Formula, Space group, Case, Method, Remark, "Effective activation energy at 300 °C of diffusion by the V interstitial, formation plus migration (in the basal plane) [eV]"
VSi2, P6222, 0.2 at% V above stoichiometry, r²SCAN + dilute-defect thermodynamics, this method missed its lab check on diffusion in compounds; a lower path may exist, 5.70